DFT results

La<sub>3</sub>Fe<sub>2</sub>Ge<sub>2</sub>N<sub>3</sub> (I4/mmm) / DFT (r2SCAN) / N(E<sub>F</sub>) 0.28 per eV per atom